Simulation summary

With harmonic transition-state theory on optB88-vdW//rev-vdW-DF2, we obtain for the decomposition of chemisorbed or physisorbed CH3C(O)CHCCH2 to surface-bound CH3CCHCCH2 and O on Al/Sc-terminated Al3Sc(111) (remark: the same calculation in rev-vdW-DF2 missed its lab check on barriers) a base-10 logarithm of the forward reaction rate constant in s⁻¹ at 200 °C of 6.2, a base-10 logarithm of the forward reaction rate constant in s⁻¹ at 300 °C of 7.3, a base-10 logarithm of the forward reaction rate constant in s⁻¹ at 400 °C of 8.0, a log10 of the reverse rate coefficient in s⁻¹ per surface site at 300 °C, for unit coverages of the reacting species of -5.8 and a log₁₀ of the surface reaction probability per collision from the gas phase at 300 °C of 0.0.
With LAK on r2SCAN geometries, we obtain for an O atom (bonded to 3 Ga; 3.27 Å from the defect) at an O vacancy (charge +2; the missing O was bonded to 4 Ga; nearest metals Ga at 2.1 Å, Ga at 2.2 Å, Ga at 2.3 Å, Ga at 2.4 Å and Ga at 3.3 Å) in amorphous Ga2O3 (remark: such values missed their lab check; a learned potential made the glass) a nuclear quadrupole coupling constant C_Q of ¹⁷O of 4.96 MHz.
Calculations on SiHCl3 adsorbed on Si-terminated CoSi2(111) precovered with 9.0 Cl per nm² (1.12 nm² cell) with optB88-vdW//rev-vdW-DF2 (remark: the same calculation in rev-vdW-DF2 missed its lab check on clean surfaces; the surface itself rearranges; may include a further rebuilding of the surface) yield an adsorption energy, with more negative values meaning stronger binding of -0.43 eV and an E_ads − E_ads(clean surface), positive if weaker of 0.07 eV.
Calculations on Mg-doped InP (F-43m, 7.3×10²⁰ cm⁻³, 3.7% of In sites substituted) (periodically arranged neutral impurities, cell dimensions from r2SCAN+rVV10 for the undoped crystal, no spin-orbit interaction) with LAK on r2SCAN geometries (remark: not checked against measurements) yield a doping-induced valence band edge shift (aligned at the host cores) of 0.041 eV, a remaining spectral weight at the top of the valence band of 98 %, a Mg contribution to the valence band maximum of 0.3 %, a shift of the conduction band minimum on doping, referenced to the host atomic cores of 0.080 eV, an unfolded weight at the conduction band edge Ec of 97 % and a magnesium character of the conduction band edge of 0.1 %.
With r2SCAN on HSE06 geometries, we obtain for Pd on Si's site in diamond cubic Si (Fd-3m) (charge -1, spin 1/2, about C1 symmetry, nucleus: Si with 4 Si at 2.35 to 2.36 Å, 6.0 Å from the atom with the most spin) (remark: not the lowest state that a search found; the ground state is unsure) a Voronoi atomic spin population ρ of 0.033 electrons.
Calculations on the aqueous half-reaction [MoO2Cl2(OH)]²⁻ + H2O + H⁺ + e⁻ ⇌ [MoCl2(OH)4]²⁻ with ωB97M-V/SMD//B3LYP-D4 with 12 explicit outer waters (remark: the method's mean absolute error on like measurements is 0.19 V) yield a standard potential E° vs. SHE of 0.17 V.
With LAK on r2SCAN geometries, we obtain for an O atom (neighbours Zn at 2.04 Å (which has 4 O), Zn at 2.05 Å (4 O), Zn at 2.13 Å (4 O), In at 2.16 Å (5 O); 3.33 Å from the defect) at an O vacancy holding one H (charge +1; as H on metal; the missing O was bonded to 2 Ga and 1 Zn; nearest metals Ga at 1.9 Å, Zn at 2.7 Å, Ga at 3.1 Å, Zn at 3.2 Å and Ga at 3.3 Å) in low-density amorphous InGaZnO4 (5.24 g/cm³) (remark: such values missed their lab check; a learned potential made the glass; the sign means little, as η is near 1) a nuclear quadrupole coupling constant C_Q of ¹⁷O of -1.98 MHz and an EFG asymmetry parameter η of 0.94.
Calculations on a Ga atom (bonded to 4 O; 3.93 Å from the defect) at an O vacancy (charge +2; the missing O was bonded to 1 In, 2 Ga and 1 Zn; nearest metals Ga at 1.9 Å, Ga at 2.2 Å, Zn at 2.3 Å, In at 2.7 Å and Ga at 3.0 Å) in amorphous In-Ga-Zn oxide (In:Ga:Zn = 2:3:1) with LAK on r2SCAN geometries (remark: such values missed their lab check; a learned potential made the glass) yield a C_Q(⁷¹Ga) of 13.7 MHz.
With rev-vdW-DF2, we obtain for Al(CH3CH(CH2)CH3)I on the Al-terminated Al3Ta(110) surface (remark: this method missed its lab check) a formation energy ΔEf with respect to solid aluminum and gaseous CH4, HI and H2 of 0.29 eV.
With HSE06//r2SCAN+rVV10, we obtain for initially bare amorphous HfO2, after replacing 2.5 O per nm² by 2 Cl each (1.20 nm² cell) (remark: a rebuilt layer, which a real surface needn't reach; one patch of a glass that a learned potential made) a vacuum level offset between the modified and unmodified surfaces (modified minus unmodified), referenced to the bulk-like region of the slab of 0.78 eV.
Calculations on an ordered monolayer of the phosphonic acid C8H19O3P (R-PO(OH)2 → RPO3H* + ½ H2, R = octyl) on bare Ag(111) surface (areal density 3.47 nm⁻², 1-molecule supercell) with optB88-vdW on rev-vdW-DF2 geometries (remark: this kind of calculation missed its lab check; such changes were mostly too negative; noisy by about 0.05 eV) yield a work-function modification Δϕ due to the coating of -0.58 eV.
Calculations on the third intermediate in the aqueous cleavage of the Si-O bond of Si(OH)2-O in the ring Si(OH)2O(SiH2O) (a cluster model of strained SiO2) by OH⁻ (3 further explicit waters, etchant at 1 mol/L, associative path; at this point: adduct) with B3LYP-D4/C-PCM yield a Si-O bond distance (bond to the leaving group) of 1.921 Å.
With one-shot HSE06 on r2SCAN+rVV10 orbitals and geometries, we obtain for an isolated slab of 5 cation layers cleaved from bulk rutile TiO2 (P42/mnm) along the (001) plane (clean surface) (remark: not checked against measurements; these methods wrongly put other TiO2 phases below rutile) an energy relative to bulk rutile (P42/mnm) of 912.6 meV per cation.
Calculations on one Pt atom on free-standing monolayer 1T-HfS2 with two S vacancies, one in each face and as close as they can be with rev-vdW-DF2 on r2SCAN+rVV10 geometries (remark: the same calculation in r2SCAN+rVV10 missed its lab check) yield a binding energy at the global-minimum site with respect to the free atom, positive if bound of 7.36 eV, an energy at the penetration transition state, referenced to the free atom of -5.95 eV, an energy at the most stable site relative to an adatom on the pristine sheet of -2.75 eV and an energy at the through-sheet saddle point with respect to an adatom on the defect-free sheet of -1.34 eV.
Calculations on Rh_Si-V_Si pair in Rh2Si (No. 62) with r2SCAN + transition-state theory with r2SCAN vibrations (remark: this method missed its lab check on diffusion in compounds; a lower path may exist) yield a log10 Dd ∥ b (defect diffusivity in cm²/s, T = 300 °C) of -24.0.
Calculations on an O atom (bonded to 2 In and 1 Zn; 2.92 Å from the defect) at an O vacancy holding one H (charge +1; as H on metal; the missing O was bonded to 2 In, 1 Ga and 1 Zn; nearest metals In at 1.8 Å, Zn at 2.2 Å, Ga at 2.2 Å, In at 2.5 Å and Zn at 3.4 Å) in amorphous phase of In-Ga-Zn-O with 1:3:6 cation stoichiometry with HSE06 on r2SCAN geometries (remark: such values missed their lab check; a learned potential made the glass; includes a lasting rearrangement of the glass) yield a nuclear quadrupole coupling constant C_Q of ¹⁷O of 3.79 MHz.
Calculations on polar orthorhombic (Pca21) Hf0.5Zr0.5O2 with Dy on 6.25% of the cation sites and compensating vacancies on 1.56% of the O sites (stress-free, one quasi-random Hf15Zr15Dy2O63 cell) with r2SCAN+rVV10 yield an effective coordination number of dysprosium of 6.4, an average first-shell bond length of Dy of 2.270 Å, an effective coordination number of hafnium of 6.7, an average first-shell bond length of Hf of 2.131 Å, an effective coordination number of zirconium of 6.6 and an average first-shell bond length of Zr of 2.142 Å.
Calculations on a surface Si atom (bonded to O and 2 C, and to O of the adsorbate; 1.2 Å below the adsorbate-free surface's top heavy atom) beside reacted tBuCOOH (turned into C6H13O2 (with CH3 from the slab, on Si)) on α-cristobalite SiO2 (101) with a trimethylsiloxy grafting density of 2.4 nm⁻² and a surface OH density of 2.4 nm⁻² (adsorption density 0.61 nm⁻²) with r2SCAN+rVV10 (remark: one of several forms of this termination; other products may be lower) yield an internuclear distance of the silicon-oxygen bond of 1.64 Å, an internuclear distance of the silicon-carbon bond of 1.85 Å and a bond length between surface Si and adsorbate O of 1.65 Å.
With r2SCAN+rVV10, we obtain for Ge(OMe)4 adsorbed on hydroxylated α-Al2O3(0001), with 15.3 bridging OH per nm² (associative (non-dissociative) adsorption at 0.73 nm⁻²) a shortest donor-H-to-acceptor distance in O-H···O hydrogen bonds from the surface of 1.94 Å, a largest change in d(Ge–O) from the free to the adsorbed molecule of 0.019 Å and a largest change in d(C–O) from the free to the adsorbed molecule of 0.012 Å.
Calculations on the gas-phase ion-pair formation e⁻ + SeMe(NCO) → Se(NCO)⁻ + CH3⁺ + e⁻ with ωB97M-V//ωB97X-D3(BJ) (remark: not checked against measurements) yield a 0 K thermochemical limit for the reaction of 9.76 eV.
Calculations on MoSi2(101)-Si (C11b), flat clean surface (terminated with the top layer 0.99 Å above the next ((Mo)) layer, (1×1) surface cell) with PBEsol + Boltzmann transport (remark: the same calculation in r2SCAN missed its lab check on pure metals) yield a non-specularity 1 − p of electron scattering (0 if specular) of 0.534, a resistivity size-effect coefficient per surface, Δρ × t, thick-film limit, average over current directions of 55.68 μΩ cm nm, a dρ/d(1/t) per surface in the thick-film limit, J ∥ [010] of 3.61 μΩ cm nm, a dρ/d(1/t) per surface in the thick-film limit, J ∥ [10-1] of 108.45 μΩ cm nm, a fraction of drift momentum lost in electron scattering, 1 - p, before relaxation (0 if specular) of 0.535 and a Δρ·d per surface, thick-film limit, p = 0 of 104.26 μΩ cm nm.
With CCSD(T)//ωB97X-D3(BJ), we obtain for the gas-phase dissociative electron attachment e⁻ + MoO2(OMe)2 → MoO2(OMe) + OCH3⁻ (remark: not checked against measurements; some of this molecule's thresholds have a large triples correction) a 0 K thermochemical limit for the reaction of 2.66 eV.
With ωB97X-D3(BJ), we obtain for the reactant complex of the gas-phase ligand exchange MoCl5 + SiH(CH3)3 → MoHCl4 + SiCl(CH3)3 (doublet) a d(Si–Cl) for the bond formed by the reaction of 3.52 Å and a Si-Cl Mayer bond order (bond formed by the reaction) of 0.03.
Calculations on the gas-phase reaction Al(EtCp)(CH3)2 → AlH(CH3)2 + cyclo[C(CHCH3)CHCHCHCH] with RPBE//PBE0-D3(BJ) (remark: the same calculation in ωB97M-V missed its lab check on main-group barriers; a bond opens before this saddle, over an unknown barrier) yield a single-step activation enthalpy at 298 K of 138.4 kJ/mol.